Task: estimate the DFT-LDA result for Co5NiGe3Si3 (space group Imm2) (remark: doubtful: it includes the strain energy of another functional's geometry).
Answer: formation energy -0.25 eV per atom

Task: estimate the rVV10 result for SnSe (space group Cmcm) (uniaxial strain ∥ [100]: -1.5%).
Answer: electron effective mass 0.23 electron masses